Crystal & Space group & Case & Functional & Remark & Result \\
\hline
C at the N site near the interface of pseudomorphic Al$_{0.25}$Ga$_{0.75}$N on a GaN(0001) substrate & - & d = 4.2 Å into GaN, interface 1: Ga-polar GaN(0001)/Al$_{0.25}$Ga$_{0.75}$N & HISS & one site in one model; the same calculation in HSE06 missed its lab check & transition level above valence band of GaN (+1/0) 0.42 eV; transition level above valence band of GaN (0/-1) 1.11 eV \\
amorphous In-Ga-Zn-O (In:Ga:Zn = 3:1:1) & - & O atom (bonded to 1 In and 2 Ga; 2.78 Å from the defect) at interstitial H (charge +1; as a hydroxyl; nearest metals In at 2.6 Å, Ga at 2.7 Å, In at 2.7 Å, In at 2.9 Å and In at 3.0 Å) & LAK on r²SCAN geometries & such values missed their lab check; a learned potential made the glass & quadrupole coupling C_Q of ¹⁷O 2.77 MHz \\
atomic H on RuAl(100), Al termination, precovered by 14.9 Al per nm² & - & supercell area of 1.07 nm² & rev-vdW-DF2 & the layer is metastable & net Bader charge on the adsorbate -0.68 e; work function change on adsorption 0.17 eV; highest harmonic wavenumber of the adsorbate 1797 cm-1 \\
a single Y adatom on Pd(100) & - & - & PBEsol & - & energy change on exchange with a surface atom -0.288 eV \\
amorphous In-Ga-Zn oxide (In:Ga:Zn = 2:3:1) & - & O atom (bonded to 1 In, 2 Ga and 1 Zn; 2.71 Å from the defect) at an O vacancy holding one H (charge -1; as H on metal; the missing O was bonded to 1 In and 2 Ga; nearest metals Ga at 1.7 Å, In at 1.8 Å, Ga at 2.1 Å, Ga at 3.0 Å and Ga at 3.5 Å) & LAK on r²SCAN geometries & such values missed their lab check; a learned potential made the glass; the structure isn't a minimum in HSE06; metals trap two of the electrons, and in HSE06 such forms are almost never as stable as charge +1; includes a lasting rearrangement of the glass & quadrupole coupling C_Q of ¹⁷O 2.73 MHz \\
a free-standing (111) film of 6 cation layers cut from polar orthorhombic (Pca21) ZrO2 & - & polar axis c, with 1 × (OH⁻ added on the positive face and H⁺ added on the negative face), doped with 1 La for Zr and 1 interstitial H per 46 Å² cell, dopants in the middle layers & r²SCAN on r²SCAN+rVV10 geometries & not checked against measurements; sensitive to the arrangement of H; its sign can depend on which middle layer the dopants took & change on doping in the vacuum-level step (polarization's positive face minus polarization's negative face) -0.17 eV \\
α-quartz SiO$_{2}$ & - & S-for-O substitution adjacent to a missing O atom, charge +1, spin 1/2, about C1 symmetry, nucleus: Si with 4 O at 1.58 to 1.81 Å, part of the defect, 4.5 Å from the atom with the most spin & DD-PBE0 on HSE06 geometries & this charge is never the stable one & net spin on the atom (in its Voronoi cell) 0.001 electrons \\
regular Si-Si bond with added H and OH near the interface of SiO2 on Si(001) (model 3) & - & Si side of interface 1, d = 1.6 Å & HISS & one site in one model; one charge is only metastable; a lower structure may be missing; its rebonding leaves an atom further out short of a bond; its depth differs with its charge; the same calculation in HSE06 missed its lab check & transition level above valence band of Si (+1/0) -0.08 eV \\
cubic WN & Pm$\bar{3}$m, no. 221 & interstitial K diffusion & RPBE on r²SCAN geometries & not checked against measurements & migration barrier (in all three dimensions) 3.70 eV; solution energy at the highest saddle (against bulk K) 10.27 eV \\
Si2N2O & Cmc21 & N on O's site, net spin 1 μB at charge 0 and 0 μB at charge -1 & DD-r²SCAN & from an extrapolated curve; such barriers missed their lab check, and real ones can be far lower & classical capture barrier from the configuration-coordinate curves (hole capture at charge -1) 0.85 eV \\
bare InAs(110) & - & surface In atom (bonded to 3 As, and to C of the adsorbate; 0.1 Å below the adsorbate-free surface's top heavy atom) beside the adsorbed product of the step ZnEt2 → ZnEt* + Et*, coverage 0.64 per nm² & HSE06 ΔSCF on r²SCAN+rVV10 geometries & its lab check passed, but had no case like this; its calibration, in a metal, may not carry over; the product may have lower forms & core-level In 3d5/2 binding energy (from the vacuum level of the adsorbate-free surface, calibrated to one measured line) 448.72 eV \\
beta-Ga$_{2}$O$_{3}$ & C2/m, no. 12 & Mn-for-Ga substitution, 1×10²⁰ cm⁻³ neutral defects on octahedrally coordinated Ga sites, 4 unpaired spins each & PBEsol (partly with r²SCAN force constants) + T-matrix and Boltzmann transport & the same calculation in r2SCAN missed its lab check; leaves out scattering by the defect's spin or reorientation; the longest shear waves are probably too slow & mean phonon-defect scattering rate (1 THz) 0.29 ns⁻¹ \\
θ-Al2O3 & C2/m & N on O's site next to a vacancy of Al, charge 0, spin 1, on the Al site with 4 O at a mean 1.77 Å and the O site with 3 Al at a mean 1.83 Å, about Cs symmetry, nucleus: Al with 6 O at 1.84 to 2.02 Å, 2.64 Å from the atom with the most spin, mean of 2 alike & r²SCAN on HSE06 geometries & the isotropic part lacks core polarization & isotropic ²⁷Al hyperfine coupling a 23.8 MHz; axial ²⁷Al hyperfine coupling b (A∥ = a + 2b) 2.29 MHz \\
aqueous oxidation of the Si-H bond of Si(GeH$_{3}$)$_{3}$-H (a SiGe cluster model) by H$_{2}$O$_{2}$ with HF & - & 1 mol dm⁻³ preassociated etchant, 3 further water molecules treated explicitly, oxidation in one elementary step & r²SCAN-D4/SMD//B3LYP-D4 & this method missed its lab check & Gibbs energy of the reactant complex relative to the separated reactants (25 °C) 22.9 kJ/mol; Gibbs energy of the transition state relative to the separated reactants (Si-O forms, H-O forms, Si-H breaks, O-O breaks and 4 H transfers, 25 °C) 103.0 kJ/mol; Gibbs energy of the product complex relative to the separated reactants (25 °C) -386.0 kJ/mol \\
hydroxylated m-HfO$_{2}$(001) slab with 7.6 bridge-bonded OH per nm² of surface & - & F atom (bonded to C; F-C 1.32 Å; one of 2 alike) of intact adsorbed hexafluoroacetylacetone (enol), adsorbate coverage of 0.95 per nm² & HSE06 ΔSCF on r²SCAN+rVV10 geometries & its lab check passed, but had no case like this; at best metastable, as a reacted form is lower & core-level F 1s binding energy (from the vacuum level of the adsorbate-free surface, calibrated to one measured line) 693.68 eV \\
reaction of the silicon oxynitride model cluster Si(NH$_{2}$)(OH)$_{2}$-OSiH$_{3}$ with aqueous H$_{2}$PO$_{4}$⁻ to break the Si–O bond & - & extra explicit waters: 3, etchant: 1 M, mechanism: associative & ωB97M-V/SMD//B3LYP-D4 & this method missed its lab check & electronic energy of the reactant complex relative to the separated reactants -57.1 kJ/mol; electronic energy of the first transition state relative to the separated reactants (Si-O forms and H transfer) -37.0 kJ/mol; electronic energy of the intermediate relative to the separated reactants (adduct) -110.7 kJ/mol; electronic energy of the second transition state relative to the separated reactants (Si-O breaks and H transfer) -35.4 kJ/mol; electronic energy of the product complex relative to the separated reactants -37.2 kJ/mol \\
V_N + 2H defect close to the interface of Si$_{3}$N$_{4}$ on the polar faces of GaN & - & d = 6.0 Å into GaN, interface 2: N-polar GaN(000$\bar{1}$)/Si$_{3}$N$_{4}$ & TASK & one site in one model; its depth differs with its charge; the same calculation in HSE06 missed its lab check & transition level above valence band of GaN (+3/+1) 1.30 eV \\
non-crystalline Ga-Zn oxide of metal composition Ga:Zn = 1:5 & - & Zn atom (bonded to 3 O and 1 H; to 4 O without the defect; 1.73 Å from the defect) at an O vacancy holding two H (charge +2; as one H on metal and a hydroxyl; the missing O was bonded to 1 Ga and 3 Zn; nearest metals Ga at 1.7 Å, Zn at 2.1 Å, Zn at 2.1 Å, Zn at 2.3 Å and Zn at 3.4 Å) & r2SCAN & such values missed their lab check; a learned potential made the glass & quadrupole coupling C_Q of ⁶⁷Zn -18.0 MHz; field-gradient asymmetry η 0.65 \\
elementary step Si$_{2}$H$_{6}$(ad) → SiH$_{3}$SiH$_{2}$(ad) + H(ad) on acac-modified Mo(110) (ligand density 2.3 nm⁻²) & - & 1.75 nm² cell, acac: acetylacetonate & harmonic transition-state theory on RPBE//rev-vdW-DF2 & an adsorbed state may be short-lived; the layer has a lower arrangement that the search missed; further bonds break past the saddle & log10 of the backward rate constant in s⁻¹ (300 °C, per site at unit coverages) 1.5 \\
antimonselite (Sb$_{2}$Se$_{3}$) & - & Ag-for-Sb substitution, Wyckoff 4c, CN = 6 (Se), d$_{avg}$ = 2.95 Å & r²SCAN+rVV10 & - & Bader charge of the Ag atom (defect charge +1) 0.44 e; Bader charge of the Ag atom (defect charge 0) 0.37 e; Bader charge of the Ag atom (defect charge -1) 0.39 e; Bader charge of the Ag atom (defect charge -2) 0.33 e \\
cubic ordered AlSb$_{0.75}$As$_{0.25}$ & P$\bar{4}$3m, no. 215 & Si at an interstitial site, alloy with ordered site occupancies & r²SCAN+rVV10 with HSE06 band edges & a lower state may be missing; such peaks were too low in GaN & emission peak if radiative (hole capture at charge 0) 0.56 eV \\
a bilayer of SnSSe (Se-Sn-S from the bottom) on SnS2 in AbC AbC stacking & - & sites lettered from the bottom, anions in capitals, strained to a common lattice & LDA & not checked against measurements & valence band maximum relative to the vacuum above -6.314 eV; conduction band minimum relative to the vacuum above -5.622 eV \\
a single Zn adatom on Re(0001) & - & - & r²SCAN+rVV10 & - & distance to the nearest Re atom (at the easiest hop's saddle) 2.55 Å; height above the clean surface's outermost atom (at the easiest hop's saddle) 2.12 Å; Bader charge (at the easiest hop's saddle) 0.17 e; magnitude of its Hirshfeld spin moment (at the easiest hop's saddle) 0.00 μB \\
bare Co(0001) & - & ordered monolayer of the alkyne C8H6 (R-C≡CH → RCC* + ½ H2, R = phenyl), 4.76 molecules per nm², 2 per cell & rev-vdW-DF2 & this kind of calculation missed its lab check; such tilts were far too large & mean tilt of the tails from the surface normal 14 degrees \\
the reaction Hf(MeCp)N* → HfN* + (MeCp)* on Hf/N-terminated HfN(100) & - & - & r²SCAN+rVV10//rev-vdW-DF2 & this method puts whole depositions too far uphill & reaction energy (each species adsorbed separately) 0.64 eV \\
non-crystalline In-Ga oxide of metal composition In:Ga = 1:2 & - & O atom (bonded to 1 In and 2 Ga; to 1 In and 3 Ga without the defect; 2.28 Å from the defect) at an O vacancy (charge +2; the missing O was bonded to 3 In and 1 Ga; nearest metals Ga at 2.3 Å, In at 2.3 Å, In at 2.4 Å, In at 2.7 Å and Ga at 2.9 Å) & LAK on r²SCAN geometries & such values missed their lab check; a learned potential made the glass & quadrupole coupling C_Q of ¹⁷O 6.16 MHz \\
Ru at the Σ7 (321)[-111] symmetric tilt grain boundary in fcc Ir & - & substituting for Ir 3.5 Å from the boundary plane, one solute atom per 0.83 nm² & r2SCAN & this method missed its lab check & segregation energy from a substitutional site in bulk Ir (negative if bound) 0.03 eV \\
the reaction CHCCHCHO* → CHCHCCH* + O* on Rh(100) & - & - & r²SCAN+rVV10//rev-vdW-DF2 & the same calculation in rev-vdW-DF2 missed its lab check & activation barrier from the adsorbed reactant 1.18 eV \\
hexagonal TaN & P$\bar{6}$2m, no. 189 & interstitial S diffusion, at the energy minimum S displaces one N atom and sits on its lattice site & r2SCAN & not checked against measurements; the small cell strains the interstitial, raising its energy; the small cell strains the saddle, raising its energy; a lower path may have been missed & migration barrier for diffusion along [001] (without zero-point energy) 4.68 eV; migration barrier for diffusion along [001] (with zero-point energy) 4.65 eV \\
(111) face of silicon with one OH grafted onto each outermost silicon atom & - & band of the Si-O stretch of OH bonded to Si (5 modes per cell) at the reacting site before the step O-H* + SiMe3(NMe2) → O-SiMe3* + HNMe2, 1.2 nm² surface cell & r²SCAN+rVV10 & an idealized termination & harmonic wavenumber of the band's lowest mode 795 cm-1; harmonic wavenumber of the band's highest mode 833 cm-1 \\
[Sb(H$_{2}$PO$_{4}$)(OH)$_{5}$]⁻(aq) & - & octahedral, singlet, ligand bound by 1 phosphoryl O, protonated at phosphoryl O ×2; ligand, in any protonation state: phosphate & ωB97M-V/SMD//B3LYP-D4 with no outer waters & - & HOMO energy -10.864 eV; LUMO energy (may be a diffuse state) 0.229 eV; continuum solvation energy -311.7 kJ/mol; dipole moment (about the center of mass) 15.08 D \\
non-crystalline Ga-Zn oxide of metal composition Ga:Zn = 2:1 & - & Zn atom (bonded to 4 O; 3.13 Å from the defect) at interstitial H (charge -1; as H on metal; nearest metals Zn at 1.6 Å, Zn at 1.7 Å, Zn at 2.8 Å, Ga at 3.0 Å and Zn at 3.1 Å) & r2SCAN & not checked against measurements; a learned potential made the glass; usually not the lowest form at this charge; without the cell's charged background, about 0.2 eV higher per unit of positive charge; with the core hole its sign may differ & initial-state Zn 1s binding-energy shift (relative to its element's mean in the defect-free film) 0.08 eV; initial-state Zn 1s binding-energy shift (relative to the same atom without the defect) 0.05 eV \\